## RbNa2ScCl6 in #5
r2SCAN+rVV10 results
electron mass (along b): 8.8 m_e
electron mass (at 3° from a): 9.1 m_e
electron mass (at 3° from the normal to the ab plane): 48 m_e

## LiNpCl6 in #148
r2SCAN+rVV10 results
electron mass (in the ab plane): 10 m_e
electron mass (along c): 24 m_e

## BiMnO3 in P21/c
r2SCAN+U results
electron mass (along b): 0.69 m_e
electron mass (at 9° from [101]): 1.1 m_e
electron mass (at 10° from [10−1]): 2.7 m_e

## Bi4V2O11 in #1
r²SCAN results
electron mass (at 24° from the normal to the bc plane): 3.3 m_e
electron mass (at 12° from c): 6.6 m_e
electron mass (at 4° from the normal to the ac plane): 9.5 m_e

## CsTlPbF4 in #107
r²SCAN results
electron mass (in the ab plane): 0.82 m_e
electron mass (along c): 4.9 m_e

## RbLiZnH4 in #11
r²SCAN results
electron mass (at 14° from c): 0.77 m_e
electron mass (along b): 0.82 m_e
electron mass (at 14° from the normal to the bc plane): 1.3 m_e

## Cs3Ca2CdF9 in #164
r²SCAN results
electron mass (in the ab plane): 0.68 m_e
electron mass (along c): 0.69 m_e

## Ba2Cu2Se2S in C2/m
r2SCAN+rVV10 results
electron mass (at 6° from c): 0.34 m_e
electron mass (along b): 0.46 m_e
electron mass (at 6° from the normal to the bc plane): 1.4 m_e

## KAsOF4 in P21/c
r²SCAN results
electron mass (at 9° from c): 0.76 m_e
electron mass (along b): 0.85 m_e
electron mass (at 9° from the normal to the bc plane): 0.99 m_e

## CePH in #194
r²SCAN results
electron mass (in the ab plane): 5.7 m_e
electron mass (along c): 0.90 m_e

## ThAgAsO in P4/nmm
r²SCAN results
electron mass (in the ab plane): 0.16 m_e
electron mass (along c): 1.1 m_e

## BaSrCu2Se2F2 in #99
r²SCAN results
electron mass (in the ab plane): 0.28 m_e
electron mass (along c): 0.47 m_e

## C12H10Cl2HgN2O4 in #2
r2SCAN+rVV10 results
electron mass (at 15° from b): 3.5 m_e
electron mass (at 17° from the normal to the bc plane): 4.5 m_e

## K4ScPu3Te8 in #166
r2SCAN+rVV10 results
electron mass (in the ab plane): 7.6 m_e

## LiTaO2F2 in #14
r²SCAN results
electron mass (along b): 3.6 m_e
electron mass (along c): 5.7 m_e
electron mass (normal to the bc plane): 30 m_e

## Sb2Se in #1
r2SCAN+rVV10 results
electron mass (at 15° from [1−10]): 0.15 m_e
electron mass (at 24° from [101]): 0.30 m_e
electron mass (at 4° from [11−1]): 1.3 m_e

## K2LiCrBr6 in #164
r2SCAN+U+rVV10 results
electron mass (in the ab plane): 1.7 m_e

## C12H11NO7 in #2
r2SCAN+rVV10 results
electron mass (along a): 4.5 m_e

## SrLaTiO4 in #39
r2SCAN+U results
electron mass (along c): 1.1 m_e
electron mass (along a): 1.1 m_e
electron mass (along b): 1.2 m_e

## C15H8Br2N2 in P-1
r2SCAN+rVV10 results
electron mass (at 13° from the normal to the bc plane): 3.7 m_e
electron mass (at 2° from b): 14 m_e

## As4Se2S3 in C2/c
r2SCAN+rVV10 results
electron mass (at 10° from [10−1]): 0.44 m_e
electron mass (at 2° from [101]): 0.70 m_e
electron mass (along b): 1.0 m_e

## Mg(BF4)2 in C2/c
r2SCAN+rVV10 results
electron mass (at 2° from c): 0.62 m_e
electron mass (along b): 0.68 m_e
electron mass (at 2° from the normal to the bc plane): 0.70 m_e

## C12H13FO4 in #4
r2SCAN+rVV10 results
electron mass (along b): 3.1 m_e
electron mass (along a): 12 m_e

## manganese gallium selenide (MnGa2Se4) in #121
r²SCAN results
electron mass (in the ab plane): 0.20 m_e
electron mass (along c): 0.26 m_e

## Sr2Fe3O3Se2 in #55
r²SCAN results
electron mass (along a): 12 m_e
electron mass (along b): 15 m_e
electron mass (along c): 22 m_e

## Rb2Ga4O7 in #162
r²SCAN results
electron mass (in the ab plane): 0.29 m_e
electron mass (along c): 0.32 m_e

## WSeS in P-3m1
r2SCAN+rVV10 results
electron mass (in the ab plane): 0.57 m_e
electron mass (along c): 0.55 m_e

## CuBe2GaSe4 in #121
r²SCAN results
electron mass (in the ab plane): 0.52 m_e
electron mass (along c): 0.44 m_e

## Lu2SiAt2 in #166
r2SCAN+rVV10 results
electron mass (in the ab plane): 0.22 m_e
electron mass (along c): 5.3 m_e

## Cs3CeNd2S6 in #12
r2SCAN+rVV10 results
electron mass (along b): 0.53 m_e
electron mass (along a): 0.54 m_e
electron mass (normal to the ab plane): 0.63 m_e

## CsKPbCl6 in P312
r2SCAN+rVV10 results
electron mass (in the ab plane): 2.6 m_e
electron mass (along c): 1.9 m_e

## BiClF8 in #2
r2SCAN+rVV10 results
electron mass (at 24° from [11−1]): 1.4 m_e
electron mass (at 12° from [1−10]): 1.9 m_e
electron mass (at 14° from [111]): 6.2 m_e